r2SCAN predicts that Ac2Ge3O9 [I23, cubic] has a heat of formation of -2.5 eV atom⁻¹.
PBEsol gives In2TcZr2Li [P4/mmm, tetragonal] a heat of formation of -0.4 eV atom⁻¹.
r2SCAN+rVV10 gives Sn3BaS4 [R3m, rhombohedral] a heat of formation of -1.0 eV atom⁻¹.
r2SCAN+rVV10 gives Nb2ZrZnO8 [P2, monoclinic] a heat of formation of -3.0 eV atom⁻¹.